DFT results

When an N atom (bonded to 1 H at 1.02 Å, 2 Si at 1.82 Å and 1 Ga at 2.01 Å; bonded to the added H; 1.2 Å into the amorphous Si3N4 from the interface at the metal face (0001) of Al0.25Ga0.75N) at interstitial H (charge +1; 1.5 Å into the amorphous Si3N4 from the interface at the metal face (0001) of Al0.25Ga0.75N) in a stack of Si3N4/Al0.25Ga0.75N (polar faces) is calculated with PBEsol ΔSCF on HSE06 geometries (remark: atoms' shifts narrowly missed their lab check; one small model of the interface; includes this model's interface dipole), the N 1s core-level shift relative to the mean binding energy inside defect-free Al0.25Ga0.75N is 2.06 eV, the N 1s core-level shift in the initial-state approximation, relative to the average for atoms inside the Al0.25Ga0.75N in the absence of the defect is 1.32 eV and the N 1s core-level shift due to final-state screening, measured from the interior average of the Al0.25Ga0.75N with the defect absent is 0.74 eV.
When a freestanding HfO2 membrane with (001) faces and 6 cation layers, derived from the polar oIII polymorph (Pca2_1) (polar axis c, with 1 × (3 O replaced by 2 N) on each face per 26 Å² cell, faces named by its polarization as cut) is calculated with r²SCAN+rVV10 (remark: not checked against measurements; the film left that phase as it relaxed, and what it became depends on the search), the mean bond length of N bound to 4 cations (inside the film) is 2.07 Å and the mean Bader charge of N bound to 4 cations (inside the film) is -1.62 e.
When a Zn atom (bonded to 4 O; 3.80 Å from the defect) at an O vacancy (charge +2; the missing O was bonded to 2 In, 1 Ga and 1 Zn; nearest metals In at 2.4 Å, In at 2.5 Å, Zn at 2.5 Å, Ga at 2.9 Å and Ga at 3.4 Å) in non-crystalline InGaZnO4 formed by cooling at 3 kelvin per picosecond is calculated with r²SCAN (remark: such values missed their lab check; a learned potential made the glass), the ⁶⁷Zn quadrupolar coupling constant C_Q is 19.5 MHz and the asymmetry parameter of the nuclear quadrupole interaction is 0.02.
When a short-circuited ZrN(111)/Hf0.5Zr0.5O2(001)/ZrN(111) capacitor with a polar Pca2_1 film and Zr-terminated electrodes (abrupt monodomain MFM stack, ordered alloy of 8 cation layers, rs-ZrN strained to the ferroelectric's lattice, P with respect to cubic fluorite) is calculated with RPBE on r²SCAN+rVV10 geometries (remark: the same calculation in r2SCAN+rVV10 missed its lab check; the electrode is strained by up to 6.7%; a band edge is near the Fermi level in r2SCAN+rVV10, so carriers may spill into the film; includes any change in the interface's bonding), the ΔΦ_B for electrons (P away from electrode − P toward electrode) is 0.61 eV.
We ran ωB97M-V//r²SCAN+rVV10 on the reaction Ge-O-H* + HfCl4 → Ge-O-HfCl3* + HCl (next cycle's ligand exchange; following O-H* + GeCl4 → O-GeCl3* + HCl and then O-GeCl3* + H2O → O-GeCl2(OH)* + HCl and then O-GeCl2(OH)* + H2O → O-GeCl(OH)2* + HCl and then O-GeCl(OH)2* + H2O → O-Ge(OH)3* + HCl; the grafted Ge is bonded to one O of the surface) on low-cristobalite SiO2(101) with 4.9 single silanol groups per square nanometre (surface cell area 1.63 nm²) (remark: r2SCAN+rVV10 missed its lab check on barriers) and found that its activation energy with respect to the adsorbed reactant is 1.00 eV, its TS energy vs. separated reactants is -0.61 eV, its energy barrier of the reverse surface reaction, from adsorbed products is 0.26 eV and its max(E_j − E_i) over all states i and later states j of the reaction path, including the desorbed state is 1.19 eV.
When cleavage of the Cu(OH)–Cl bond in gas-phase CuCl(OH) is calculated with PBE0-D3(BJ)//ωB97X-D3(BJ) (remark: not checked against measurements; the double hybrid and the other functionals disagree), the BDE at 0 K is 3.29 eV.
When the gas-phase reaction RuF6 + NH3 → RuF5(NH2) + HF is calculated with PBE0-D3(BJ), the magnitude of the imaginary vibrational frequency at the first-order saddle point is 185 cm-1, the d(N-H) of the breaking bond in the transition state is 1.688 angstrom, the d(Ru-F) of the breaking bond in the transition state is 2.734 angstrom, the d(F-H) of the forming bond in the transition state is 0.943 angstrom and the d(Ru-N) of the forming bond in the transition state is 2.630 angstrom.
We ran transition-state theory on ωB97M-V//PBE0-D3(BJ) on the gas-phase reaction NiCl2 + NH3 → NiCl(NH2) + HCl (remark: not checked against measurements; the saddle lies below the separated products; the barrier from the reactants' complex may be much higher) and found that its log10 k_eff (s⁻¹) per molecule at 100 Pa co-reactant pressure and 200 °C is -3.8, its log10 k_eff (s⁻¹) per molecule at 100 Pa co-reactant pressure and 300 °C is -2.3 and its log10 k_eff (s⁻¹) per molecule at 100 Pa co-reactant pressure and 400 °C is -1.3.
We ran RPBE-D3(0) on r²SCAN+rVV10 geometries on one Ne atom on free-standing pristine monolayer 1T-PtSe2 (remark: r2SCAN+rVV10 missed its lab check on the few such cases measured; bonds of the sheet break open; may not be converged; partly strain, at r2SCAN+rVV10's lattice constant) and found that its ΔE (free gas → permeation TS) is 5.71 eV and its permeation barrier from the physisorbed state is 5.74 eV.
We ran HSE06 on an O vacancy (charge +1; the missing O was bonded to 3 Ga; nearest metals Ga at 1.6 Å, Ga at 1.9 Å, Ga at 2.2 Å, In at 3.2 Å and Ga at 3.7 Å) in a-In-Ga-O (cation ratio In:Ga = 1:2) (remark: not checked against measurements; a learned potential made the glass) and found that its energy measured from the midpoint of the two neighbouring charge states' energies (never thermodynamically stable if positive) is 0.53 eV.
When the reaction HCOOH* → COOH* + H* on Ru(0001) precovered with 1.3 (EtCp) per nm² (1.59 nm² cell) is calculated with rev-vdW-DF2, the C–H distance in the transition state, breaking bond is 1.35 angstrom, the abs(ν_imag) at the TS, rigid slab is 267 cm-1, the net atomic Bader charges summed over the adsorbate in the transition state is -0.60 e and the zero-point energy contribution to the forward activation barrier is -0.12 eV.
We ran PBEsol ΔSCF on HSE06 geometries on an O atom (bonded to 1 Ga at 1.81 Å, 1 Zn at 1.88 Å and 1 In at 2.16 Å; 1.7 Å into the amorphous InGaZnO4 from the interface) in a stack of amorphous Al2O3 film on amorphous InGaZnO4 (remark: atoms' shifts narrowly missed their lab check; one small model of the interface) and found that its O 1s chemical shift from the average binding energy in the bulk-like region of the amorphous InGaZnO4 is -0.56 eV, its O 1s XPS shift (initial-state part, referenced to the average peak position inside the amorphous InGaZnO4 film) is -0.89 eV and its final-state contribution to the O 1s core-level shift relative to the mean line inside the amorphous InGaZnO4 is 0.33 eV.